Al1 B1 N2 in P-3m1, at 4.5 gigapascals / revPBE+D3(BJ) / electron band mass 0.48 m_e
L11 NiCu, -3.6% equibiaxial strain in (0001), other strain components zero / EAM (force field) / strain energy E_s 40.94 meV per atom / ⟨σ_∥⟩ (tension positive) -17.79 GPa
InBr3 (indium(III) bromide), sheet / BLYP / valence band maximum below the vacuum level 6.9 eV
Al1 Ga1 N1 P1 in R3m, at 10 gigapascals / PBE / volume change -8.052 %